Simulation summary

At the GGA-PBEsol level, SrCa₂F₆ in P3̄1m, trigonal shows an electron effective mass of 0.57 mₑ.
At the r²SCAN level, A15 V₃Ir (+3.6% biaxial strain parallel to (111), zero out-of-plane strain) shows a mean distance to the closest neighbouring atom of 2.501 Å, a d_min(V–first shell) of 2.435 Å and a longest V–X distance (X = first-shell neighbor) of 3.014 Å.
At the r2SCAN-L level, Nb4InC2Te in P-6m2 shows a density of states within about 0.2 eV of the Fermi energy of 0.521 states/eV per atom.
According to TM, Nb₃Pd in Pm3̄n, cubic has an average volume per atom of 17.1 A^3/atom.
According to GGA-PBEsol, Cd₂Ag₃ in Immm, orthorhombic (ε_[001] = -1.5%, uniaxial) has a frequency of the lowest Γ-point optical mode (negative values denote imaginary frequencies) of 52.31 cm^-1.
At the mTASK level, In4AlN5 in Imm2 (+1.2% uniaxial strain along [010]) shows a calculated direct band gap of 0.811 eV.
At the HSE level, Pd₇Zn in I4/mmm, tetragonal shows a heat of formation of -0.24 eV/atom.
At the MS0 level, CaPdAu₆ in I4/mmm, tetragonal shows a density of states within about 0.2 eV of the Fermi energy of 0.255 states/eV per atom.